Relaxed structures from a DFT study of interstitial Mn in GaAl7N8 (Cm)

They can include metastable forms and reference structures, such as a clean host or a free molecule. Learned potentials proposed many of the starting structures, and made any amorphous part.

A periodic cell (Al28Ga4MnN32, charge +5, net moment 2 μB), relaxed in DD-RSH-CAM with forces of up to 0.13 eV/Å left:
65
Lattice="-5.0094 -6.2314 -5.3961 5.0094 -6.2314 5.3961 -5.0098 -6.2314 5.3975" pbc="T T T"
Al -5.086 -7.758 -2.678
N -4.309 -9.398 -1.962
N -4.396 -6.266 -1.845
Al -2.524 -6.231 -1.828
Al -2.332 -9.322 -1.566
Al -0.174 -3.043 -0.176
Al -4.896 -6.398 -0.085
N -6.869 -12.369 -0.044
Al -4.967 -12.434 0.016
Ga -0.032 -12.401 -0.017
N -6.951 -9.343 -0.015
Ga -0.087 -6.341 -0.048
N -2.015 -6.25 0.009
N -2.013 -3.123 -0.006
Ga -5.031 -9.383 0.092
N -1.839 -9.362 0.144
Al 0.052 -9.353 0.085
Al -7.503 -10.879 0.914
N -4.367 -10.942 0.928
N -4.352 -7.82 0.92
Al -2.571 -4.69 0.891
Al -2.486 -10.927 0.98
N 0.631 -10.911 0.951
Al -2.484 -7.816 0.993
N 0.62 -7.785 0.954
N 0.398 -4.547 0.995
N 0.695 -1.746 0.956
N -6.951 -14.095 2.679
Al -4.999 -14.03 2.72
N -1.929 -14.036 2.69
N -6.908 -10.927 2.697
Al -5.019 -10.923 2.695
Al -0.018 -10.921 2.719
Al -5.027 -7.796 2.677
Al -0.02 -7.803 2.722
N -2.009 -4.673 2.689
N -1.908 -10.919 2.766
N -1.912 -7.81 2.777
Al -0.171 -4.787 2.868
N 0.603 -9.361 3.549
Al 2.492 -9.355 3.537
Al -2.545 -15.555 3.611
N -4.414 -12.468 3.588
Al -2.508 -12.477 3.609
N -4.447 -9.352 3.568
Al -2.558 -9.377 3.615
N -4.417 -6.255 3.58
Al -2.529 -6.255 3.602
N 0.583 -6.259 3.623
Al 2.466 -6.256 3.588
N -4.452 -15.565 3.651
N -1.804 -12.57 5.346
Ga 0.111 -9.259 5.351
N 3.062 -6.239 5.399
N -2.043 -9.375 5.519
Al -1.578 -11.045 6.232
Al -2.337 -7.602 6.237
Al -2.495 -14.016 6.308
N 0.405 -10.967 6.311
Al 2.471 -7.772 6.313
N 0.573 -7.739 6.341
Mn -3.378 -9.553 7.098
N -1.904 -14.008 8.092
N -1.969 -10.836 8.062
Al 0.088 -10.892 8.202

A periodic cell (Al28Ga4MnN32, charge +5, net moment 4 μB), relaxed in DD-RSH-CAM with forces of up to 0.14 eV/Å left:
65
Lattice="-5.0094 -6.2314 -5.3961 5.0094 -6.2314 5.3961 -5.0098 -6.2314 5.3975" pbc="T T T"
Al -5.065 -7.766 -2.682
N -4.317 -9.39 -1.943
N -4.39 -6.25 -1.844
Al -2.497 -6.216 -1.797
Al -2.347 -9.277 -1.585
Al -4.883 -6.393 -0.082
Al -0.218 -3.072 -0.111
Ga -0.021 -12.456 0.008
N -6.89 -12.371 -0.025
Al -4.986 -12.428 0.01
N -1.966 -12.447 0.005
Ga -5.007 -9.37 0.034
N -6.96 -9.335 -0.006
Ga -0.016 -6.265 0
N -2.004 -6.225 0.033
N -2.072 -3.093 -0.008
N -1.854 -9.346 0.137
Al 0.047 -9.335 0.079
Al -7.497 -10.872 0.908
N -4.391 -10.928 0.933
N -4.357 -7.819 0.929
Al -2.57 -4.67 0.906
Al -2.479 -10.907 0.966
N 0.606 -10.906 0.951
Al -2.472 -7.795 0.994
N 0.615 -7.792 0.955
N 0.251 -4.576 0.971
N 0.686 -1.728 0.956
N -6.923 -14.03 2.717
Al -5.005 -14.001 2.737
N -1.924 -14.022 2.693
N -6.935 -10.895 2.703
Al -5.003 -10.906 2.707
Al -0.007 -10.913 2.722
Al -5.035 -7.79 2.69
Al -0.026 -7.782 2.718
N -2.063 -4.665 2.716
N -1.932 -10.901 2.766
N -1.934 -7.802 2.79
Al -0.213 -4.754 2.817
Al -2.553 -15.542 3.613
Al -2.499 -12.476 3.615
N -4.409 -12.446 3.591
Al -2.573 -9.359 3.644
N -4.482 -9.344 3.6
N 0.573 -9.347 3.553
Al 2.48 -9.32 3.553
N -4.44 -6.249 3.591
Al -2.549 -6.242 3.618
N 0.556 -6.231 3.615
Al 2.447 -6.221 3.586
N -4.457 -15.548 3.654
N -1.793 -12.571 5.346
Ga 0.111 -9.248 5.371
N -2.053 -9.374 5.53
Al -1.56 -11.045 6.232
Al -2.494 -14.009 6.311
N 0.395 -10.964 6.316
Al 2.458 -7.753 6.32
N 0.562 -7.719 6.349
Al -2.364 -7.596 6.287
Mn -3.376 -9.616 7.064
N -1.925 -13.984 8.099
N -1.982 -10.818 8.054
Al 0.084 -10.88 8.211

A periodic cell (Al28Ga4MnN32, charge -1, net moment 2 μB), relaxed in DD-RSH-CAM with forces of up to 0.13 eV/Å left:
65
Lattice="-5.0094 -6.2314 -5.3961 5.0094 -6.2314 5.3961 -5.0098 -6.2314 5.3975" pbc="T T T"
Al -4.951 -7.797 -2.679
Al -2.385 -3.182 -1.884
N -4.359 -9.345 -1.839
Al -2.469 -9.348 -1.807
N -4.398 -6.236 -1.809
Al -2.498 -6.239 -1.813
N -6.955 -12.452 0.002
Al -5.058 -12.445 0.043
Al 0.009 -9.351 0.012
N -6.977 -9.348 0.009
Ga -5.021 -9.335 -0.016
N -1.897 -9.348 -0.005
Al -5.013 -6.259 -0.006
N -1.98 -6.222 -0.006
Ga -0.036 -6.218 0.034
N -1.884 -3.108 0.009
Al -7.523 -10.905 0.908
N -4.4 -10.877 0.894
Al -2.515 -10.921 0.88
N 0.618 -10.905 0.868
N -4.395 -7.766 0.892
Al -2.516 -7.793 0.879
N 0.583 -7.803 0.906
Al -2.531 -4.649 0.893
N 0.568 -4.641 0.943
N 0.611 -1.587 0.921
N -4.166 -13.63 1.19
Al 0.019 -10.932 2.637
N -6.886 -14.025 2.692
N -6.837 -10.972 2.669
Al -4.959 -10.935 2.679
N -1.9 -10.918 2.686
Al -4.984 -7.783 2.669
N -1.946 -7.806 2.672
Al -0.054 -7.823 2.699
N -1.912 -4.664 2.702
Al -0.003 -4.657 2.709
Al -4.965 -13.967 2.75
N -1.808 -14.034 2.794
N 0.774 -9.43 3.263
N -4.366 -6.242 3.534
N 0.65 -6.157 3.549
N -4.41 -15.575 3.605
Al -2.511 -15.58 3.609
Al -2.492 -12.466 3.611
Al -2.542 -9.365 3.569
N -4.438 -9.348 3.573
Al -2.482 -6.237 3.584
Al 2.549 -6.19 3.561
N -4.376 -12.425 3.652
Mn 1.143 -7.989 4.669
N -1.912 -12.476 5.411
Ga -0.212 -9.49 5.421
Al -4.985 -9.352 5.395
N -2.132 -9.43 5.4
Ga -4.972 -6.241 5.357
N 3.124 -6.212 5.365
Al -2.533 -14.026 6.312
Al -2.572 -10.961 6.327
N 0.586 -11.006 6.335
Al -2.499 -7.8 6.289
Al 2.639 -7.724 6.425
N -1.857 -14.002 8.074
N -1.866 -10.886 8.082
Al 0.024 -10.909 8.102

A periodic cell (Al28Ga4MnN32, charge -3, net moment 2 μB), relaxed in DD-RSH-CAM with forces of up to 0.12 eV/Å left:
65
Lattice="-5.0094 -6.2314 -5.3961 5.0094 -6.2314 5.3961 -5.0098 -6.2314 5.3975" pbc="T T T"
Al -4.972 -7.789 -2.706
N -4.364 -9.344 -1.857
N -4.321 -6.296 -1.854
Al -2.463 -9.366 -1.825
Al -2.462 -6.227 -1.831
Al -2.291 -3.023 -1.827
Ga -9.95 -12.419 0.036
N -6.959 -12.419 0.039
Al -5.07 -12.351 0.034
N -1.826 -12.36 0.018
N -6.98 -9.347 -0.007
Ga -5.029 -9.293 -0.031
N -1.895 -9.32 -0.025
Al 0.01 -9.344 0.022
N -1.95 -6.219 -0.025
N -1.748 -3.173 0.048
Al -2.519 -7.767 0.848
N -4.378 -7.741 0.844
Al -2.497 -10.875 0.874
N -4.395 -10.835 0.877
N 0.575 -7.772 0.853
Al -2.48 -4.663 0.924
N 0.618 -1.561 0.934
Al -7.549 -10.862 0.964
N 0.609 -10.851 0.952
N 0.554 -4.707 0.974
N -4.224 -13.643 1.079
N -1.964 -10.891 2.647
Al -0.054 -7.758 2.619
Al -4.912 -7.732 2.642
N -6.855 -14.033 2.689
Al -4.958 -13.996 2.688
N -1.849 -14.019 2.72
N -6.819 -10.917 2.698
Al -4.95 -10.893 2.67
N -1.957 -7.778 2.654
N -1.884 -4.656 2.74
Al -0.01 -4.659 2.723
Al -0.003 -10.844 2.872
N 0.938 -9.24 3.115
N -4.409 -15.571 3.607
Al -2.512 -15.562 3.588
N -4.374 -12.427 3.579
Al -2.486 -12.449 3.587
Al -2.518 -9.358 3.599
N -4.418 -9.32 3.551
N -4.335 -6.234 3.611
Al -2.472 -6.218 3.611
N 0.58 -6.18 3.588
Al 2.5 -6.368 3.68
Mn 0.798 -8.25 4.789
Ga -0.442 -10.019 5.223
Al -0.009 -12.415 5.326
N -1.969 -12.522 5.405
Ga -5.037 -12.445 5.362
Al -4.86 -9.365 5.414
N -2.346 -9.429 5.481
Al -2.532 -14.044 6.321
Al -2.488 -7.795 6.311
Al 2.641 -7.726 6.253
Al -2.61 -11.02 6.382
N 0.697 -11.114 6.491
N -1.735 -13.959 7.999
N -1.9 -10.957 8.136
Al 0.006 -10.938 8.148

A periodic cell (Al28Ga4MnN32, charge -2, net moment 1 μB), relaxed in DD-RSH-CAM with forces of up to 0.12 eV/Å left:
65
Lattice="-5.0094 -6.2314 -5.3961 5.0094 -6.2314 5.3961 -5.0098 -6.2314 5.3975" pbc="T T T"
Al -4.953 -7.788 -2.666
Al -2.265 -3.157 -1.94
N -4.361 -9.351 -1.836
Al -2.469 -9.349 -1.804
N -4.364 -6.244 -1.816
Al -2.482 -6.237 -1.816
N -6.954 -12.454 0.015
Al -5.053 -12.494 0.029
N -1.882 -12.431 -0.015
N -6.981 -9.348 0.026
Ga -5.025 -9.328 -0.009
N -1.899 -9.334 -0.005
Al 0.01 -9.339 0.03
N -1.982 -6.201 -0.01
Ga -0.047 -6.21 0.001
N -1.874 -3.08 -0.005
Al -7.545 -10.899 0.934
N -4.396 -10.895 0.863
Al -2.513 -10.908 0.872
N 0.597 -10.896 0.897
Al -2.52 -7.774 0.867
N 0.561 -7.767 0.886
N -4.394 -7.745 0.867
Al -2.535 -4.626 0.901
N 0.591 -1.569 0.942
N 0.526 -4.661 0.962
N -4.16 -13.677 1.144
N -6.875 -14.03 2.696
Al -4.956 -13.987 2.718
N -6.787 -10.996 2.661
Al -4.926 -10.944 2.654
N -1.937 -10.906 2.663
Al 0.023 -10.861 2.748
N -1.956 -7.794 2.665
Al -0.047 -7.826 2.7
Al -4.945 -7.746 2.654
N -1.904 -4.654 2.72
Al -0.011 -4.672 2.73
N -1.811 -14.026 2.809
N 0.987 -9.331 3.031
N -4.41 -15.568 3.62
Al -2.512 -15.575 3.625
N -4.365 -12.435 3.622
Al -2.484 -12.45 3.624
Al -2.542 -9.357 3.587
N -4.452 -9.339 3.553
N -4.351 -6.23 3.569
Al -2.48 -6.23 3.597
N 0.636 -6.2 3.573
Al 2.536 -6.224 3.594
Mn 1.119 -8.19 4.703
Ga -0.377 -9.707 5.231
N -1.939 -12.482 5.432
Al -0.015 -12.424 5.375
Al -4.943 -9.343 5.403
Ga -4.975 -6.221 5.386
N -2.304 -9.418 5.455
Al -2.554 -14.034 6.341
Al -2.514 -7.794 6.308
Al -2.612 -10.976 6.358
N 0.614 -11.015 6.409
Al 2.654 -7.707 6.427
N -1.788 -13.957 8.062
N -1.886 -10.9 8.108
Al 0.014 -10.905 8.125

A periodic cell (Al28Ga4MnN32, charge +2, net moment 5 μB), relaxed in DD-RSH-CAM with forces of up to 0.10 eV/Å left:
65
Lattice="-5.0094 -6.2314 -5.3961 5.0094 -6.2314 5.3961 -5.0098 -6.2314 5.3975" pbc="T T T"
Al -4.812 -7.637 -2.604
N -4.39 -9.359 -1.874
Al -2.465 -9.358 -1.798
Al -2.452 -6.207 -1.799
Al -2.476 -3.127 -1.828
N -4.352 -6.143 -1.747
N -6.966 -9.359 0.024
Ga -5.017 -9.359 -0.008
N -1.907 -9.359 -0.001
Al -0.012 -9.358 0.026
N -1.937 -6.26 -0.008
N -1.889 -3.127 -0.016
Al -2.602 -4.781 0.85
N -4.388 -10.959 0.878
Al -7.508 -10.923 0.914
Al -2.496 -10.905 0.891
N 0.622 -10.89 0.92
N -4.388 -7.759 0.878
Al -2.496 -7.812 0.891
N 0.622 -7.827 0.921
N 0.614 -4.63 0.929
N 0.614 -1.625 0.929
Mn -0.965 -3.13 1.789
Al -4.987 -10.931 2.647
Al -4.987 -7.786 2.646
N -6.935 -14.018 2.701
Al -5.03 -14.025 2.717
N -1.881 -14.026 2.706
N -6.877 -10.91 2.693
N -1.874 -10.926 2.68
Al 0.018 -10.887 2.692
N -1.874 -7.791 2.68
Al 0.018 -7.831 2.692
N -1.882 -4.692 2.707
Al 0.202 -4.849 2.792
N -4.344 -9.359 3.465
Al -2.449 -9.359 3.532
N -4.461 -15.59 3.612
N -4.384 -12.468 3.551
Al -2.49 -12.455 3.595
N 0.638 -9.359 3.563
Al -2.49 -6.262 3.595
N 0.658 -6.343 3.65
Al 2.558 -6.279 3.597
N -4.384 -6.249 3.551
Al -2.611 -15.591 3.706
Al -4.789 -9.358 5.195
Ga -5.003 -12.48 5.393
N -1.912 -12.476 5.391
Al -0.019 -12.463 5.41
N -1.984 -9.359 5.367
Ga -0.02 -9.359 5.381
Al -0.019 -6.255 5.411
Ga -5.002 -6.238 5.394
N -1.912 -6.242 5.391
N 3.073 -6.227 5.388
Al 2.409 -7.705 6.246
Al -2.499 -14.026 6.31
Al -2.476 -10.92 6.292
N 0.567 -10.943 6.331
Al -2.477 -7.797 6.292
N 0.567 -7.775 6.331
N -1.867 -14.039 8.089
N -1.927 -10.93 8.098
Al -0.021 -10.924 8.113

A periodic cell (Al28Ga4MnN32, charge +4, net moment 3 μB), relaxed in HSE06 with forces of up to 0.13 eV/Å left:
65
Lattice="-5.0094 -6.2314 -5.3961 5.0094 -6.2314 5.3961 -5.0098 -6.2314 5.3975" pbc="T T T"
Al -5.063 -7.768 -2.683
N -4.307 -9.397 -1.956
N -4.379 -6.264 -1.842
Al -2.496 -6.223 -1.808
Al -2.355 -9.305 -1.58
Al -4.894 -6.405 -0.084
Al -0.184 -3.107 -0.112
N -6.881 -12.377 -0.036
Al -4.981 -12.429 0.005
Ga -0.025 -12.444 -0.002
N -6.943 -9.35 -0.017
Ga 0.004 -6.255 0.005
N -1.978 -6.231 0.024
N -2.042 -3.118 -0.01
Ga -5.015 -9.387 0.051
N -1.845 -9.36 0.134
Al 0.047 -9.348 0.074
Al -7.507 -10.88 0.914
N -4.368 -10.939 0.925
N 0.623 -10.915 0.943
N -4.343 -7.827 0.924
Al -2.573 -4.686 0.896
Al -2.484 -10.925 0.97
Al -2.465 -7.803 0.986
N 0.623 -7.796 0.951
N 0.439 -4.554 0.984
N 0.7 -1.74 0.955
N -6.936 -14.071 2.695
Al -5.003 -14.018 2.734
N -1.917 -14.038 2.683
N -6.908 -10.916 2.698
Al -5.015 -10.919 2.697
Al -0.014 -10.924 2.717
Al -5.03 -7.806 2.688
Al -0.023 -7.799 2.717
N -2.037 -4.677 2.698
N -1.907 -10.915 2.763
N -1.918 -7.814 2.782
Al -0.181 -4.768 2.782
Al 2.489 -9.348 3.545
N -4.448 -15.564 3.645
Al -2.543 -15.56 3.609
N -4.403 -12.464 3.588
Al -2.504 -12.481 3.601
N -4.463 -9.357 3.594
Al -2.572 -9.377 3.628
N 0.593 -9.359 3.553
N -4.428 -6.258 3.583
Al -2.537 -6.252 3.606
N 0.565 -6.243 3.607
Al 2.453 -6.243 3.581
N -1.798 -12.592 5.335
Ga 0.106 -9.261 5.361
N 3.058 -6.238 5.392
N -2.052 -9.376 5.527
Al -1.602 -11.06 6.222
Al -2.495 -14.03 6.307
N 0.389 -10.973 6.308
Al 2.47 -7.774 6.307
N 0.57 -7.734 6.342
Al -2.361 -7.604 6.263
Mn -3.374 -9.594 7.071
N -1.91 -14.002 8.093
N -1.981 -10.828 8.054
Al 0.079 -10.893 8.201

A periodic cell (Al28Ga4MnN32, charge +3, net moment 4 μB), relaxed in HSE06 with forces of up to 0.21 eV/Å left:
65
Lattice="-5.0094 -6.2314 -5.3961 5.0094 -6.2314 5.3961 -5.0098 -6.2314 5.3975" pbc="T T T"
Al -4.835 -7.571 -2.618
N -4.501 -9.359 -1.972
Al -2.495 -9.359 -1.834
Al -2.452 -6.198 -1.791
Al -2.454 -3.127 -1.806
N -4.351 -6.117 -1.735
N -6.977 -9.359 0.02
Ga -5.049 -9.358 -0.018
N -1.932 -9.359 -0.037
Al -0.02 -9.358 0.013
N -1.934 -6.254 -0.002
N -1.816 -3.127 0.123
Al -7.514 -10.922 0.918
N -4.394 -10.948 0.851
Al -2.499 -10.901 0.88
N 0.616 -10.888 0.921
N -4.394 -7.769 0.851
Al -2.499 -7.817 0.88
N 0.616 -7.828 0.921
Al -2.59 -4.786 0.888
N 0.592 -4.623 0.93
N 0.597 -1.627 0.928
Mn -0.863 -3.128 1.805
Al -4.981 -10.933 2.63
Al -4.981 -7.784 2.63
N -6.952 -14.014 2.705
Al -5.04 -14.027 2.722
N -1.847 -14.049 2.69
N -6.87 -10.899 2.708
N -1.869 -10.928 2.672
Al 0.024 -10.868 2.696
N -1.869 -7.791 2.672
Al 0.023 -7.85 2.696
N -1.85 -4.673 2.693
Al 0.17 -4.916 2.782
N -4.342 -9.359 3.443
N -4.379 -12.47 3.548
Al -2.444 -9.36 3.517
N -4.38 -6.248 3.548
N -4.458 -15.59 3.603
Al -2.49 -12.445 3.601
N 0.664 -9.359 3.597
Al -2.491 -6.274 3.602
Al 2.557 -6.288 3.605
Al -2.604 -15.592 3.692
N 0.658 -6.37 3.662
Al -4.735 -9.356 5.177
Ga -5.01 -12.491 5.384
N -1.914 -12.474 5.394
Al -0.018 -12.451 5.419
N -2.002 -9.359 5.363
Ga -0.031 -9.359 5.397
Al -0.017 -6.267 5.419
N -1.913 -6.243 5.394
N 3.075 -6.232 5.394
Al -2.505 -14.027 6.314
Al -2.479 -10.922 6.297
N 0.574 -10.933 6.343
Al -2.477 -7.795 6.296
N 0.574 -7.785 6.343
Al 2.42 -7.701 6.283
N -1.861 -14.05 8.103
N -1.943 -10.936 8.101
Al -0.031 -10.922 8.118
Ga 0 -12.457 10.78

A periodic cell (Al28Ga4MnN32, charge +1, net moment 4 μB), relaxed in HSE06 with forces of up to 0.15 eV/Å left:
65
Lattice="-5.0094 -6.2314 -5.3961 5.0094 -6.2314 5.3961 -5.0098 -6.2314 5.3975" pbc="T T T"
Al -4.87 -7.667 -2.601
N -4.355 -9.348 -1.824
Al -2.453 -9.348 -1.787
N -4.353 -6.155 -1.756
Al -2.45 -6.207 -1.794
Al -2.479 -3.116 -1.84
N -1.893 -3.116 -0.07
Al -5.001 -12.482 0.019
N -1.927 -12.454 0.004
N -6.951 -9.348 0.038
Ga -5.003 -9.348 0.006
N -1.891 -9.348 0.015
Al 0.003 -9.348 0.03
N -1.927 -6.242 0.004
Al -7.495 -10.922 0.912
N -4.377 -10.947 0.893
Al -2.484 -10.901 0.903
N 0.632 -10.882 0.921
Al -2.484 -7.795 0.903
N 0.632 -7.813 0.921
N -4.377 -7.748 0.893
Al -2.536 -4.721 0.874
N 0.624 -4.628 0.917
N 0.624 -1.605 0.917
Mn -0.985 -3.116 1.818
N -6.905 -14.012 2.711
Al -5.001 -14.015 2.717
N -6.873 -10.907 2.689
Al -4.982 -10.922 2.659
N -1.866 -10.91 2.693
Al 0.026 -10.885 2.695
Al -4.982 -7.774 2.659
N -1.866 -7.786 2.693
Al 0.026 -7.811 2.695
N -1.903 -13.992 2.751
Al 0.139 -4.798 2.796
N -1.903 -4.704 2.751
N -4.345 -9.348 3.479
N -4.444 -15.579 3.62
N -4.38 -12.454 3.563
Al -2.487 -12.437 3.613
Al -2.447 -9.348 3.556
N 0.636 -9.348 3.559
Al -2.487 -6.258 3.613
N 0.657 -6.31 3.64
Al 2.559 -6.257 3.602
N -4.38 -6.242 3.563
Al -2.584 -15.579 3.701
Al -4.865 -9.348 5.206
Ga -4.995 -12.462 5.4
N -1.89 -12.45 5.407
Al 0.008 -12.445 5.415
N -1.955 -9.348 5.381
Ga 0.003 -9.348 5.387
Ga -4.995 -6.234 5.4
N -1.89 -6.245 5.408
Al -2.486 -14.005 6.308
Al -2.48 -10.901 6.308
N 0.605 -10.923 6.331
Al -2.48 -7.794 6.308
N 0.605 -7.772 6.331
Al 2.473 -7.743 6.27
N -1.864 -14.02 8.085
N -1.895 -10.915 8.107
Al 0.009 -10.912 8.113

A periodic cell (Al28Ga4MnN32, charge -2, net moment 3 μB), relaxed in HSE06 with forces of up to 0.19 eV/Å left:
65
Lattice="-5.0094 -6.2314 -5.3961 5.0094 -6.2314 5.3961 -5.0098 -6.2314 5.3975" pbc="T T T"
Al -4.955 -7.774 -2.673
Al -2.199 -3.116 -1.935
N -4.363 -9.336 -1.843
Al -2.467 -9.338 -1.813
N -4.335 -6.264 -1.829
Al -2.47 -6.229 -1.821
N -6.931 -12.454 0.01
Ga -9.975 -12.413 0.005
N -1.872 -12.405 -0.027
N -6.976 -9.346 0.026
Ga -5.023 -9.312 -0.014
N -1.895 -9.316 -0.017
Al 0.012 -9.338 0.044
N -1.966 -6.196 -0.012
Ga -0.041 -6.222 -0.009
N -1.831 -3.067 -0.005
N -4.398 -10.896 0.839
Al -2.514 -10.885 0.841
Al -7.535 -10.899 0.938
N 0.604 -10.871 0.944
Al -2.503 -7.763 0.873
N 0.564 -7.77 0.902
N -4.38 -7.733 0.861
Al -2.499 -4.62 0.904
N 0.581 -1.537 0.94
N 0.507 -4.668 0.954
Al -4.915 -10.941 2.638
N -1.992 -10.915 2.616
Al -4.93 -7.722 2.646
N -6.865 -14.023 2.689
Al -4.962 -14.002 2.712
N -6.78 -10.977 2.661
N -1.929 -7.794 2.683
Al -0.006 -7.788 2.726
N -1.896 -4.643 2.728
Al -0.016 -4.644 2.722
N -1.826 -14.013 2.789
Al -0.009 -10.844 2.841
N 1.017 -9.292 3.12
N -4.462 -9.33 3.529
N -4.408 -15.562 3.631
Al -2.513 -15.564 3.624
N -4.366 -12.446 3.601
Al -2.482 -12.439 3.625
Al -2.551 -9.366 3.569
N -4.343 -6.215 3.582
Al -2.472 -6.222 3.599
N 0.637 -6.168 3.562
Al 2.532 -6.241 3.601
Mn 0.982 -8.47 4.886
Ga -0.564 -10.001 5.12
N -1.964 -12.499 5.441
Al -0.01 -12.404 5.351
Al -4.891 -9.329 5.395
Al -0.016 -6.239 5.381
N -2.389 -9.397 5.47
Al -2.552 -14.038 6.344
Al -2.518 -7.774 6.314
Al -2.644 -10.989 6.377
N 0.659 -11.005 6.429
Al 2.695 -7.68 6.391
N 0.819 -7.51 6.485
N -1.769 -13.934 8.053
N -1.889 -10.902 8.11
Al 0.019 -10.894 8.126

A periodic cell (Al28Ga4MnN32, charge +4, net moment 3 μB), relaxed in DD-RSH-CAM:
65
Lattice="-5.0094 -6.2314 -5.3961 5.0094 -6.2314 5.3961 -5.0098 -6.2314 5.3975" pbc="T T T"
Al -5.06 -7.772 -2.686
N -4.308 -9.401 -1.954
N -4.378 -6.265 -1.846
Al -2.495 -6.215 -1.811
Al -2.345 -9.29 -1.587
Al -4.882 -6.409 -0.087
Al -0.203 -3.086 -0.125
Ga -0.02 -12.453 0.005
N -6.881 -12.383 -0.03
Al -4.98 -12.429 0.01
Ga -5.01 -9.389 0.045
N -6.944 -9.348 -0.015
Ga -0.01 -6.281 -0.011
N -1.994 -6.236 0.025
N -2.056 -3.107 -0.014
N -1.845 -9.358 0.129
Al 0.048 -9.354 0.077
Al -7.505 -10.88 0.915
N -4.368 -10.941 0.928
N 0.626 -10.916 0.943
N -4.344 -7.828 0.925
N 0.626 -7.806 0.947
Al -2.56 -4.683 0.899
Al -2.485 -10.922 0.969
Al -2.47 -7.809 0.989
N 0.275 -4.59 0.963
N 0.697 -1.743 0.952
N -6.915 -14.044 2.709
Al -4.998 -14.01 2.733
N -1.915 -14.037 2.686
N -6.906 -10.909 2.699
Al -5.012 -10.918 2.7
Al -0.012 -10.923 2.713
Al -5.029 -7.804 2.685
Al -0.021 -7.797 2.712
N -2.05 -4.676 2.71
N -1.904 -10.914 2.761
N -1.917 -7.812 2.781
Al -0.2 -4.768 2.809
N 0.593 -9.357 3.545
Al 2.484 -9.343 3.54
N -4.449 -15.561 3.646
Al -2.546 -15.553 3.615
N -4.392 -12.462 3.584
Al -2.496 -12.478 3.602
N -4.46 -9.353 3.595
Al -2.567 -9.377 3.626
N -4.427 -6.26 3.584
Al -2.541 -6.257 3.613
N 0.566 -6.242 3.61
Al 2.457 -6.244 3.585
N -1.788 -12.584 5.34
Ga 0.119 -9.257 5.356
N 3.057 -6.235 5.395
N -2.036 -9.386 5.523
Al -1.554 -11.06 6.224
Al -2.492 -14.028 6.305
N 0.407 -10.973 6.31
Al 2.467 -7.765 6.311
N 0.572 -7.731 6.343
Al -2.355 -7.607 6.278
Mn -3.362 -9.618 7.062
N -1.969 -10.834 8.05
N -1.909 -14 8.091
Al 0.091 -10.893 8.206

A periodic cell (Al28Ga4MnN32, charge +3, net moment 2 μB), relaxed in DD-RSH-CAM with forces of up to 0.14 eV/Å left:
65
Lattice="-5.0094 -6.2314 -5.3961 5.0094 -6.2314 5.3961 -5.0098 -6.2314 5.3975" pbc="T T T"
Al -4.849 -7.572 -2.585
N -4.478 -9.359 -1.963
Al -2.492 -9.359 -1.823
Al -2.458 -6.202 -1.792
Al -2.455 -3.128 -1.809
N -4.356 -6.113 -1.728
N -6.975 -9.359 0.012
Ga -5.044 -9.359 -0.014
N -1.927 -9.359 -0.028
Al -0.012 -9.359 0.015
Ga -0.009 -6.257 -0.009
N -1.94 -6.248 -0.004
N -1.815 -3.127 0.105
N -4.396 -10.953 0.858
Al -7.514 -10.917 0.918
Al -2.501 -10.906 0.879
N 0.616 -10.895 0.923
N -4.396 -7.765 0.858
Al -2.501 -7.812 0.879
N 0.616 -7.823 0.923
Al -2.581 -4.766 0.876
N 0.548 -4.586 0.96
N 0.55 -1.668 0.959
Mn -0.763 -3.127 1.769
Al -4.981 -10.939 2.634
Al -4.981 -7.778 2.634
N -1.818 -14.102 2.662
N -6.952 -14.017 2.7
Al -5.036 -14.034 2.719
N -6.871 -10.905 2.707
N -1.873 -10.932 2.673
Al 0.021 -10.868 2.696
N -1.872 -7.785 2.673
Al 0.021 -7.849 2.696
N -1.818 -4.617 2.663
Al 0.159 -4.915 2.812
N -4.342 -9.359 3.439
Al -2.448 -9.359 3.523
N -4.448 -15.59 3.607
N -4.37 -12.477 3.552
Al -2.48 -12.462 3.589
N 0.66 -9.359 3.592
Al -2.48 -6.255 3.589
Al 2.552 -6.285 3.603
N -4.37 -6.241 3.552
Al -2.583 -15.591 3.671
N 0.653 -6.374 3.668
Al -4.79 -9.358 5.153
N -1.927 -12.471 5.392
Al -0.02 -12.448 5.426
N -2.004 -9.359 5.368
Ga -0.027 -9.359 5.398
Al -0.02 -6.27 5.426
N -1.927 -6.246 5.392
N 3.07 -6.238 5.391
Ga 5 -6.229 5.388
Al -2.505 -14.032 6.314
Al -2.494 -10.914 6.298
N 0.579 -10.935 6.343
Al -2.493 -7.804 6.298
N 0.579 -7.783 6.343
Al 2.427 -7.72 6.271
N -1.862 -14.044 8.104
N -1.943 -10.932 8.097
Al -0.027 -10.916 8.115
